We ran HSE06 on Zr2TiRh in P4/mmm and found that its lowest optical phonon frequency at Γ (imaginary shown as negative) is 105.8 cm^-1. When Cd3HgS2Te2 in P3m1 (+1% uniaxial strain along [0001]) is calculated with HSE06, the computed minimum direct band gap is 0.181 eV.